Computed values

formula; space group; system; method; result
rocksalt rubidium iodide; -; temperature: 200; Boltzmann equation in PET-MAD, on a structure that the potential relaxed and DFT didn't; "mean lattice thermal conductivity at 200 K by the Boltzmann equation in a learned potential 3.02 W/(m K); lattice thermal conductivity in its best direction at 200 K by the Boltzmann equation in a learned potential 3.02 W/(m K); lattice thermal conductivity in its worst direction at 200 K by the Boltzmann equation in a learned potential 3.02 W/(m K); ratio of the best direction's lattice thermal conductivity to the worst's at 200 K by the Boltzmann equation in a learned potential 1.00; mean lattice thermal conductivity with one isotope of each element at 200 K by the Boltzmann equation in a learned potential 3.03 W/(m K); mean width of the phonons, as a share of their frequency, at 200 K by the Boltzmann equation in a learned potential 2.0 %"
Nb3Rh; Cmmm; -; r2SCAN; formation energy -0.19 eV/atom